Formula & Symmetry & System & Theory & Remark & Result \\
\hline
rutile titanium dioxide & - & $\mathrm{Pd_{Ti}}$ center, charge -2, spin 1, about D2h symmetry, nucleus: Ti with 6 O at 1.86 to 2.00 Å, 3.57 Å from the atom with the most spin, mean of 4 alike & PBEsol on HSE06 geometries & hardly checked against measurements for such a metal; much of the isotropic part may be the PAW potential's error; the orbital term is left out, and may be large & isotropic HFCC of titanium-47 1.20 MHz \\
the aqueous cleavage of the Si-O bond of Si(OH)3-OAs(OH)2 (a cluster model of arsenic-doped oxide) by H3PO4 with H3O⁺ & - & 3 further explicit waters, etchant at 1 mol/L, its parts already together, associative path & r²SCAN-D4/SMD//B3LYP-D4 & this method missed its lab check; the change with temperature is unreliable & common logarithm of the transition-state theory (TST) rate per bond per second with 1 molar pre-associated etchant at 80 °C 3.7; common logarithm of the transition-state theory (TST) rate per bond per second with 1 molar pre-associated etchant at 160 °C 3.4 \\
N-on-O substitutional defect near the amorphous SiO$_2$/amorphous InGaZnO$_4$ heterointerface & - & distance from interface 2 into the amorphous InGaZnO$_4$: 6.3 Å & r2SCAN meta-GGA & one site in one model; a metastable level in HSE06; the glass itself may hold the carrier; includes a wider rearrangement of the stack; an unsure charge correction; its depth differs with its charge; the same calculation in HSE06 missed its lab check & thermodynamic transition level ε(+5/+4) relative to the valence band maximum of amorphous InGaZnO$_4$ 0.79 eV; thermodynamic transition level ε(+4/+3) relative to the valence band maximum of amorphous InGaZnO$_4$ 0.81 eV \\
clean CoO(100) & - & reaction Co* + 2 HCl(g) + 2 NH3(g) → Co vacancy holding 2 H + CoCl2(NH3)2(g) at a top Co atom (originally bonded to 5 O), A = 1.42 nm² per surface cell & rev-vdW-DF2//r²SCAN+rVV10 & not checked against measurements; a structure isn't fully relaxed; another spin state is close in energy; its electronic state is in doubt & net reaction energy per atom removed -2.59 eV \\
amorphous Al$_2$O$_3$ capped with amorphous ZrO$_2$ & - & Zr atom (bonded to 5 O at 1.98 to 2.14 Å; 2.2 Å from the defect's centre; 1.0 Å into the amorphous ZrO2 from the interface) at an O vacancy (charge +2; 0.1 Å into the amorphous Al2O3 from the interface) in a stack & HSE06 ΔSCF & atoms' shifts narrowly missed their lab check; one small model of the interface; includes a wider rearrangement of the stack; atoms move off their sites; the defect has rebonded away from its first site & Zr 3d CLS vs. the same atom with the defect absent 0.55 eV \\
beta-Si3N4 & P63/m & interstitial Fe, charge +2, 4 unpaired electrons, no free-carrier scattering, 1e20 defects/cm³, 300 K, relaxation-time approximation & r²SCAN + T-matrix and Boltzmann transport & this method missed its lab check on dopants that give free carriers; the defect's scattering is probably a little low; leaves out scattering by the defect's spin or reorientation; this method makes the pure crystal's conductivity far too high; rough, as an atom is too loosely held to be harmonic & frequency below which phonons carry 50% of the heat 4.9 THz; mean free path below which phonons carry 50% of the heat 160 nm \\
HfSiO4 & I41/amd & Cu on Hf's site, charge +1, spin 2, about C1 symmetry, nucleus: O with 1 Si at 1.71 Å and 1 Hf at 2.39 Å, 2.45 Å from the atom with the most spin & r²SCAN on HSE06 geometries & a lower, rearranged state exists & e²qQ/h for ¹⁷O -11.5 MHz; spin density integrated over the atom's Voronoi cell 0.755 electrons \\
Nb at the Σ3 symmetric tilt boundary with (112) boundary plane and [1$\bar{1}$0] tilt axis in fcc Cu & - & one solute per 0.63 nm² of boundary area & r2SCAN meta-GGA & not checked against measurements & solute segregation energy at the as-cleaved fracture surface, no redistribution to more stable sites, relative to a substitutional site in bulk Cu (negative means attraction to the surface) 0.05 eV \\
t-phase HfO$_2$ (P42/nmc) doped with 6.25% Al (cation-site basis) and 3.12% H (anion-site basis) & - & 0 GPa, Hf$_{30}$Al$_2$O$_{62}$H$_2$ quasirandom supercell, single configuration & DFT-LDA & not checked against measurements & shortest pseudocubic lattice parameter 4.982 Å; intermediate pseudocubic lattice parameter 5.005 Å; longest edge of the pseudocubic cell 5.092 Å \\
the gas-phase oxidative addition Rh(hfac)(CO) + HCl → RhH(hfac)Cl(CO) & - & hfac: hexafluoroacetylacetonate & transition-state theory with Eckart tunneling on PBE0-D3(BJ)//ωB97X-D3(BJ) & the same calculation in ωB97M-V missed its lab check on rates; in ωB97M-V at 300 °C it's limited by collisions, so only an upper bound; overstated, as the saddle lies below the reactants; may be far slower at low pressure & decadic logarithm of the reaction rate constant in cm³ per molecule per second at 100 °C in the high-pressure limit -9.4; decadic logarithm of the reaction rate constant in cm³ per molecule per second at 200 °C in the high-pressure limit -9.4; decadic logarithm of the reaction rate constant in cm³ per molecule per second at 300 °C in the high-pressure limit -9.3; decadic logarithm of the reaction rate constant in cm³ per molecule per second at 400 °C in the high-pressure limit -9.3 \\
3C-silicon carbide & - & $\mathrm{Co_{Si}}$ center, 3C polytype, charge 0, spin 1/2, about Cs symmetry, nucleus: C with 3 Si at 1.87 to 1.90 Å and 1 Co at 1.93 Å, 1.93 Å from the atom with the most spin, mean of 2 alike & r²SCAN on HSE06 geometries & - & spin density integrated over the atom's Voronoi cell -0.025 electrons \\
clean p(2×2)-reconstructed Ge(100) surface with asymmetric (buckled) dimers after uptake of 7.8 Cl atoms/nm² & - & removal of one surface atom as GeCl4(g), A = 1.28 nm² per surface cell & rev-vdW-DF2//r²SCAN+rVV10 & not checked against measurements; a rebuilt layer, which a real surface needn't reach; an upper bound & removal energy at the easiest site found, with any ligands taken from the surface 1.60 eV \\
corundum (alumina) & - & $\mathrm{Pt_{i}}$ center, overall spin moment 0 μB when the defect charge is +2, 1 μB when it is +1 & r2SCAN meta-GGA & such energies were too low in their lab check & vertical optical emission energy, conduction band to defect, charge +2 before capture 2.29 eV; E$_{abs}$ for electron photoemission to the conduction band from q = +1 (vertical) 5.96 eV; vertical transition energy for radiative hole capture, initial charge state +1 1.19 eV; Franck-Condon photoionization energy for hole release from charge +2 4.86 eV \\
a-InZnO (In:Zn = 1:2) & - & O atom (bonded to 2 In and 2 Zn at 1.85 to 2.18 Å), sample 7, generated by quenching, no defect introduced & r²SCAN with semicore states & such values missed their lab check; a learned potential made the glass & ¹⁷O quadrupolar coupling constant C_Q -2.15 MHz \\
(100) face of cubic TaN carrying 7.8 adsorbed oxygen atoms per nm², with no adsorbates beforehand & - & removal of one surface atom as NO(g), A = 0.77 nm² per surface cell & rev-vdW-DF2//r²SCAN+rVV10 & not checked against measurements; a rebuilt layer, which a real surface needn't reach; an upper bound; r2SCAN+rVV10's magnetism here may be an artefact; the starting surface has a lower form & removal energy at the easiest site found, with any ligands taken from the surface 9.06 eV \\
initially bare Ru(0001), then modified (added O: 11.9 per nm²) & - & recoil ejection of O from the surface, kick along the outward normal to the O atom, which has 3 O-Ru bonds to the surface and is outermost, 0.76 nm² cell at 0 K & RPBE on r²SCAN geometries & the same calculation in r2SCAN missed its lab check on differences between elements' cohesive energies & single-point removal energy of neutral O with no geometry optimization 4.60 eV \\